Relaxed structures from a DFT study of O2 adsorbed on β-Si3N4(0001) with 6.0 Si-H and 6.0 NH per nm²

They can include metastable forms and reference structures, such as a clean host or a free molecule. Learned potentials proposed many of the starting structures, and made any amorphous part.

A slab (H36N60O2Si45), relaxed in r2SCAN+rVV10 with the first 60 atoms held:
143
Lattice="13.1581 0 0 -6.5791 11.3953 0 0 0 25" pbc="T T F"
H 10.907 0.976 5
H 6.859 1.361 5
H 1.971 1.461 5
H 4.328 4.775 5
H 0.28 5.159 5
H 8.55 5.26 5
H -2.251 8.573 5
H 6.859 8.957 5
H 1.971 9.058 5
H 4.546 1.866 5.36
H -0.657 2.727 5.36
H 9.268 3.005 5.359
H -2.033 5.664 5.36
H 5.922 6.525 5.36
H 2.689 6.803 5.359
H 4.546 9.463 5.36
H -0.657 10.323 5.36
H -3.89 10.602 5.359
N 8.772 0 6.197
Si 10.487 0.212 6.197
Si 7.731 1.379 6.197
Si 1.52 2.207 6.197
N -0.203 2.392 6.197
N 4.609 2.426 6.197
N 8.752 2.779 6.197
N 2.193 3.798 6.197
Si 3.908 4.011 6.197
Si 1.152 5.177 6.197
Si 8.099 6.006 6.197
N -1.97 6.225 6.197
N 6.376 6.191 6.197
N 2.173 6.577 6.197
N -4.386 7.597 6.197
Si -2.672 7.809 6.197
Si 7.731 8.975 6.197
Si 1.52 9.804 6.197
N -0.203 9.989 6.197
N 4.609 10.023 6.197
N -4.406 10.375 6.197
N 4.386 0 7.649
N 10.985 1.02 7.649
N 1.97 1.372 7.649
N 6.782 1.406 7.649
Si 5.059 1.591 7.649
Si -1.152 2.42 7.649
Si 9.251 3.586 7.649
N -2.193 3.799 7.649
N 4.406 4.818 7.649
N 0.203 5.205 7.649
N 8.549 5.171 7.649
Si -1.52 5.389 7.649
Si 5.427 6.218 7.649
Si 2.672 7.384 7.649
N 4.386 7.597 7.649
N -2.173 8.617 7.649
N 1.97 8.969 7.649
N 6.782 9.003 7.649
Si 5.059 9.188 7.649
Si -1.152 10.017 7.649
Si -3.908 11.183 7.649
Si 10.492 0.191 9.088
Si 7.744 1.378 9.089
Si 1.516 2.194 9.127
N -0.219 2.401 9.099
N 4.622 2.42 9.098
N 8.767 2.785 9.102
N 2.193 3.785 9.114
Si 3.908 4.001 9.094
Si 1.162 5.169 9.092
Si 8.085 6.015 9.092
N -1.955 6.22 9.102
N 6.358 6.192 9.103
N 2.169 6.586 9.104
N -4.386 7.598 9.107
Si -2.671 7.807 9.096
Si 7.74 8.986 9.096
Si 1.506 9.804 9.096
N -0.217 9.99 9.102
N 4.62 10.008 9.105
N -4.397 10.39 9.106
N 2.202 11.39 9.111
N 10.98 1.016 10.536
N 6.805 1.37 10.523
Si -1.212 2.433 10.499
N 4.359 4.843 10.522
N 0.21 5.137 10.539
N 8.55 5.188 10.531
N -2.199 8.628 10.531
N 1.973 8.982 10.538
N 6.79 8.963 10.531
N 1.938 1.369 10.585
Si 5.093 1.604 10.562
Si 9.222 3.607 10.566
Si -1.503 5.41 10.566
Si 5.412 6.206 10.566
Si 2.658 7.396 10.568
Si 5.082 9.18 10.568
Si -1.169 10.017 10.566
Si -3.91 11.191 10.587
N 4.391 0.02 10.66
N 10.951 3.82 10.669
N 4.378 7.599 10.683
N 4.72 2.558 11.932
N 8.708 2.73 11.946
N -1.966 6.307 11.948
N 4.613 10.093 11.948
N -4.429 10.293 11.944
Si 10.449 0.236 11.998
Si 7.693 1.347 12.006
N -0.207 2.388 11.986
Si 3.909 4.059 12.003
Si 1.145 5.127 12
Si 8.129 5.99 12.009
N 6.424 6.152 11.951
N 2.11 6.535 11.954
Si -2.693 7.869 12.011
Si 7.706 8.938 12.01
Si 1.541 9.784 12.012
N -0.159 9.967 11.955
Si 1.723 2.113 12.16
N 2.196 3.773 12.161
N 8.767 7.58 12.152
N 2.183 11.387 12.155
H -0.506 1.567 12.516
H -0.474 3.165 12.592
H 4.629 2.006 12.779
H 9.142 3.025 12.811
H -2 5.765 12.801
H 5.962 6.442 12.803
H 2.622 6.763 12.797
H 4.595 9.551 12.802
H -0.622 10.287 12.796
H -4.146 10.748 12.807
H 0.196 5.101 13.146
H 10.946 1.024 13.157
O 2.85 1.314 13.171
H 6.791 1.364 13.173
H 4.342 4.872 13.16
H 8.575 5.177 13.164
H -2.217 8.632 13.18
H 1.993 8.988 13.174
H 6.785 8.963 13.168
O 1.36 1.298 13.574

A slab (H36N60O2Si45), relaxed in r2SCAN+rVV10 with the first 60 atoms held:
143
Lattice="13.1581 0 0 -6.5791 11.3953 0 0 0 25" pbc="T T F"
H 10.907 0.976 5
H 6.859 1.361 5
H 1.971 1.461 5
H 4.328 4.775 5
H 0.28 5.159 5
H 8.55 5.26 5
H -2.251 8.573 5
H 6.859 8.957 5
H 1.971 9.058 5
H 4.546 1.866 5.36
H -0.657 2.727 5.36
H 9.268 3.005 5.359
H -2.033 5.664 5.36
H 5.922 6.525 5.36
H 2.689 6.803 5.359
H 4.546 9.463 5.36
H -0.657 10.323 5.36
H -3.89 10.602 5.359
N 8.772 0 6.197
Si 10.487 0.212 6.197
Si 7.731 1.379 6.197
Si 1.52 2.207 6.197
N -0.203 2.392 6.197
N 4.609 2.426 6.197
N 8.752 2.779 6.197
N 2.193 3.798 6.197
Si 3.908 4.011 6.197
Si 1.152 5.177 6.197
Si 8.099 6.006 6.197
N -1.97 6.225 6.197
N 6.376 6.191 6.197
N 2.173 6.577 6.197
N -4.386 7.597 6.197
Si -2.672 7.809 6.197
Si 7.731 8.975 6.197
Si 1.52 9.804 6.197
N -0.203 9.989 6.197
N 4.609 10.023 6.197
N -4.406 10.375 6.197
N 4.386 0 7.649
N 10.985 1.02 7.649
N 1.97 1.372 7.649
N 6.782 1.406 7.649
Si 5.059 1.591 7.649
Si -1.152 2.42 7.649
Si 9.251 3.586 7.649
N -2.193 3.799 7.649
N 4.406 4.818 7.649
N 0.203 5.205 7.649
N 8.549 5.171 7.649
Si -1.52 5.389 7.649
Si 5.427 6.218 7.649
Si 2.672 7.384 7.649
N 4.386 7.597 7.649
N -2.173 8.617 7.649
N 1.97 8.969 7.649
N 6.782 9.003 7.649
Si 5.059 9.188 7.649
Si -1.152 10.017 7.649
Si -3.908 11.183 7.649
N 8.773 0.003 9.115
Si 10.489 0.203 9.095
Si 7.737 1.388 9.096
Si 1.515 2.21 9.09
N -0.215 2.396 9.107
N 4.617 2.414 9.104
N 8.76 2.79 9.103
N 2.192 3.799 9.105
Si 3.909 4 9.093
Si 1.155 5.179 9.101
Si 8.088 6.008 9.095
N -1.957 6.216 9.102
N 6.36 6.19 9.103
N 2.173 6.59 9.107
N 8.771 7.595 9.108
Si -2.671 7.8 9.094
Si 7.74 8.981 9.093
Si 1.509 9.81 9.094
N -0.218 9.989 9.104
N 4.616 10.012 9.102
N -4.398 10.387 9.101
N 10.97 1.017 10.543
N 2.006 1.39 10.52
N 6.791 1.391 10.536
N 4.379 4.823 10.531
N 8.557 5.187 10.533
N -2.209 8.625 10.531
N 1.984 8.99 10.534
N 6.792 8.991 10.531
Si 5.074 1.589 10.569
Si -1.168 2.412 10.563
Si 9.242 3.604 10.566
N 0.209 5.16 10.559
Si -1.514 5.394 10.572
Si 5.42 6.202 10.569
Si 2.671 7.407 10.562
Si 5.079 9.187 10.564
Si -1.164 9.996 10.568
Si -3.909 11.192 10.564
N -2.194 3.798 10.652
N 4.391 7.599 10.672
N -2.19 11.393 10.681
N -2.013 6.28 11.939
Si 10.45 0.237 12
Si 7.698 1.356 12.011
Si 1.573 2.194 11.989
N -0.164 2.338 11.994
N 4.591 2.491 11.95
N 8.713 2.736 11.951
Si 3.885 4.052 12.001
Si 1.149 5.177 12.01
Si 8.145 5.996 12.013
N 6.434 6.159 11.951
N 2.146 6.549 11.952
Si -2.687 7.842 12.007
Si 7.698 8.949 12.008
Si 1.55 9.785 12.011
N -0.151 9.95 11.953
N 4.6 10.084 11.951
N -4.469 10.35 11.953
N 2.172 3.798 12.122
N 8.764 7.604 12.154
N 2.178 11.391 12.161
H -0.565 1.667 12.646
H 4.588 1.954 12.807
H 9.198 2.999 12.8
H -1.881 5.766 12.807
H 5.977 6.466 12.8
H 2.621 6.802 12.808
H 4.541 9.523 12.791
H -0.618 10.216 12.809
H -3.934 10.556 12.787
H -0.546 3.645 13.147
H 10.937 1.016 13.169
H 1.978 1.391 13.16
H 6.784 1.378 13.174
H 4.335 4.831 13.173
H 8.578 5.196 13.175
H -2.211 8.628 13.167
H 2.002 8.989 13.172
H 6.777 8.968 13.166
O 0.284 5.399 13.408
O -0.715 4.398 13.778

A slab (H36N60O2Si45), relaxed in r2SCAN+rVV10 with the first 60 atoms held:
143
Lattice="13.1581 0 0 -6.5791 11.3953 0 0 0 25" pbc="T T F"
H 10.907 0.976 5
H 6.859 1.361 5
H 1.971 1.461 5
H 4.328 4.775 5
H 0.28 5.159 5
H 8.55 5.26 5
H -2.251 8.573 5
H 6.859 8.957 5
H 1.971 9.058 5
H 4.546 1.866 5.36
H -0.657 2.727 5.36
H 9.268 3.005 5.359
H -2.033 5.664 5.36
H 5.922 6.525 5.36
H 2.689 6.803 5.359
H 4.546 9.463 5.36
H -0.657 10.323 5.36
H -3.89 10.602 5.359
N 8.772 0 6.197
Si 10.487 0.212 6.197
Si 7.731 1.379 6.197
Si 1.52 2.207 6.197
N -0.203 2.392 6.197
N 4.609 2.426 6.197
N 8.752 2.779 6.197
N 2.193 3.798 6.197
Si 3.908 4.011 6.197
Si 1.152 5.177 6.197
Si 8.099 6.006 6.197
N -1.97 6.225 6.197
N 6.376 6.191 6.197
N 2.173 6.577 6.197
N -4.386 7.597 6.197
Si -2.672 7.809 6.197
Si 7.731 8.975 6.197
Si 1.52 9.804 6.197
N -0.203 9.989 6.197
N 4.609 10.023 6.197
N -4.406 10.375 6.197
N 4.386 0 7.649
N 10.985 1.02 7.649
N 1.97 1.372 7.649
N 6.782 1.406 7.649
Si 5.059 1.591 7.649
Si -1.152 2.42 7.649
Si 9.251 3.586 7.649
N -2.193 3.799 7.649
N 4.406 4.818 7.649
N 0.203 5.205 7.649
N 8.549 5.171 7.649
Si -1.52 5.389 7.649
Si 5.427 6.218 7.649
Si 2.672 7.384 7.649
N 4.386 7.597 7.649
N -2.173 8.617 7.649
N 1.97 8.969 7.649
N 6.782 9.003 7.649
Si 5.059 9.188 7.649
Si -1.152 10.017 7.649
Si -3.908 11.183 7.649
N 8.773 0.001 9.109
Si 10.489 0.201 9.094
Si 7.741 1.387 9.094
Si 1.509 2.211 9.093
N -0.217 2.391 9.1
N 4.616 2.414 9.104
N 8.761 2.792 9.103
N 2.192 3.8 9.118
Si 3.911 4 9.096
Si 1.158 5.184 9.095
Si 8.09 6.009 9.095
N -1.96 6.213 9.105
N 6.361 6.188 9.103
N 2.18 6.589 9.106
N -4.386 7.596 9.108
Si -2.67 7.801 9.094
Si 7.74 8.982 9.094
Si 1.51 9.81 9.093
N -0.218 9.99 9.103
N 4.616 10.01 9.103
N -4.399 10.389 9.103
N 10.967 1.018 10.533
N 1.984 1.389 10.531
N 6.795 1.387 10.533
N 4.385 4.82 10.537
N 0.212 5.18 10.548
N 8.568 5.19 10.533
N -2.206 8.63 10.529
N 1.986 8.99 10.532
N 6.794 8.987 10.532
Si 5.081 1.589 10.567
Si -1.159 2.401 10.565
Si 9.246 3.601 10.568
Si -1.513 5.388 10.572
Si 5.423 6.205 10.569
Si 2.671 7.408 10.564
Si 5.08 9.19 10.568
Si -1.161 10.002 10.567
Si -3.913 11.196 10.568
N 4.388 0.002 10.681
N -2.189 3.793 10.672
N 4.391 7.598 10.678
N -0.144 2.364 11.949
N -1.984 6.29 11.946
N 2.132 6.546 11.949
N -0.143 9.958 11.949
Si 10.479 0.255 12.01
Si 7.706 1.349 12.008
Si 1.558 2.192 12
N 4.611 2.488 11.953
N 8.703 2.743 11.952
Si 3.913 4.048 12.011
Si 1.16 5.156 11.979
Si 8.15 5.995 12.011
N 6.441 6.161 11.951
Si -2.681 7.85 12.005
Si 7.702 8.947 12.006
Si 1.563 9.795 12.007
N 4.606 10.087 11.952
N -4.462 10.344 11.954
N 8.775 0 12.156
N 2.202 3.798 12.176
N -4.385 7.602 12.151
H 4.573 1.932 12.798
H -0.565 2.821 12.75
H 9.205 2.985 12.797
H -1.752 5.85 12.828
H 5.987 6.483 12.796
H 2.603 6.787 12.811
H 4.562 9.533 12.798
H -0.603 10.253 12.801
H -3.949 10.571 12.796
H 10.951 1.04 13.171
H 2.014 1.403 13.169
H 6.789 1.364 13.17
H 4.375 4.83 13.18
H 8.583 5.197 13.177
H -2.201 8.626 13.17
H 2.007 8.992 13.168
H 6.786 8.959 13.168
O 0.132 5.111 13.317
H 1.504 4.341 14.394
O 1.049 5.199 14.456

A slab (H36N60Si45), relaxed in r2SCAN+rVV10 with the first 60 atoms held:
141
Lattice="13.1581 0 0 -6.5791 11.3953 0 0 0 25" pbc="T T F"
H 10.907 0.976 5
H 6.859 1.361 5
H 1.971 1.461 5
H 4.328 4.775 5
H 0.28 5.159 5
H 8.55 5.26 5
H -2.251 8.573 5
H 6.859 8.957 5
H 1.971 9.058 5
H 4.546 1.866 5.36
H -0.657 2.727 5.36
H 9.268 3.005 5.359
H -2.033 5.664 5.36
H 5.922 6.525 5.36
H 2.689 6.803 5.359
H 4.546 9.463 5.36
H -0.657 10.323 5.36
H -3.89 10.602 5.359
N 8.772 0 6.197
Si 10.487 0.212 6.197
Si 7.731 1.379 6.197
Si 1.52 2.207 6.197
N -0.203 2.392 6.197
N 4.609 2.426 6.197
N 8.752 2.779 6.197
N 2.193 3.798 6.197
Si 3.908 4.011 6.197
Si 1.152 5.177 6.197
Si 8.099 6.006 6.197
N -1.97 6.225 6.197
N 6.376 6.191 6.197
N 2.173 6.577 6.197
N -4.386 7.597 6.197
Si -2.672 7.809 6.197
Si 7.731 8.975 6.197
Si 1.52 9.804 6.197
N -0.203 9.989 6.197
N 4.609 10.023 6.197
N -4.406 10.375 6.197
N 4.386 0 7.649
N 10.985 1.02 7.649
N 1.97 1.372 7.649
N 6.782 1.406 7.649
Si 5.059 1.591 7.649
Si -1.152 2.42 7.649
Si 9.251 3.586 7.649
N -2.193 3.799 7.649
N 4.406 4.818 7.649
N 0.203 5.205 7.649
N 8.549 5.171 7.649
Si -1.52 5.389 7.649
Si 5.427 6.218 7.649
Si 2.672 7.384 7.649
N 4.386 7.597 7.649
N -2.173 8.617 7.649
N 1.97 8.969 7.649
N 6.782 9.003 7.649
Si 5.059 9.188 7.649
Si -1.152 10.017 7.649
Si -3.908 11.183 7.649
N 8.777 0.001 9.118
Si 10.491 0.195 9.09
Si 7.738 1.385 9.094
Si 1.524 2.2 9.124
N -0.217 2.401 9.106
N 4.621 2.418 9.099
N 8.768 2.787 9.106
N 2.196 3.793 9.104
Si 3.909 3.999 9.092
Si 1.163 5.171 9.091
Si 8.086 6.011 9.093
N -1.96 6.217 9.102
N 6.36 6.192 9.103
N 2.171 6.589 9.105
N 8.771 7.594 9.107
Si -2.674 7.805 9.094
Si 7.739 8.981 9.094
Si 1.507 9.807 9.095
N -0.217 9.99 9.104
N 4.617 10.008 9.105
N -4.393 10.377 9.101
N 10.984 1.012 10.542
N 6.792 1.389 10.531
Si -1.193 2.422 10.521
N 4.383 4.825 10.526
N 0.207 5.144 10.533
N 8.558 5.188 10.532
N -2.205 8.627 10.531
N 1.977 8.987 10.536
N 6.786 8.96 10.53
N 1.967 1.377 10.554
Si 5.073 1.595 10.566
Si 9.231 3.605 10.57
Si -1.502 5.407 10.566
Si 5.417 6.202 10.567
Si 2.655 7.398 10.569
Si 5.079 9.176 10.565
Si -1.171 10.011 10.565
Si -3.92 11.199 10.569
N 4.387 0.008 10.662
N -2.196 3.811 10.683
N 4.378 7.593 10.684
N -1.97 6.305 11.947
N 4.606 10.087 11.949
Si 10.44 0.231 11.997
Si 7.687 1.353 12.009
N -0.197 2.336 12.035
N 4.622 2.504 11.951
N 8.708 2.731 11.951
Si 3.888 4.057 11.998
Si 1.146 5.128 11.99
Si 8.136 5.997 12.006
N 6.432 6.157 11.952
N 2.097 6.55 11.956
Si -2.689 7.868 12.013
Si 7.706 8.948 12.006
Si 1.538 9.783 12.009
N -0.162 9.959 11.954
N -4.446 10.324 11.95
N 2.192 3.788 12.118
N 8.769 7.593 12.149
Si 1.775 2.05 12.228
N 2.173 11.389 12.155
H -0.524 1.517 12.547
H -0.452 3.114 12.646
H 4.452 1.919 12.763
H 9.159 3.013 12.811
H -1.982 5.766 12.803
H 5.967 6.438 12.805
H 2.615 6.771 12.797
H 4.55 9.528 12.791
H -0.627 10.267 12.798
H -4.344 10.886 12.793
H 0.195 5.098 13.136
H 10.93 1.008 13.166
H 6.784 1.375 13.177
H 4.354 4.857 13.154
H 8.584 5.193 13.166
H -2.21 8.627 13.184
H 1.992 8.993 13.175
H 6.792 8.982 13.17
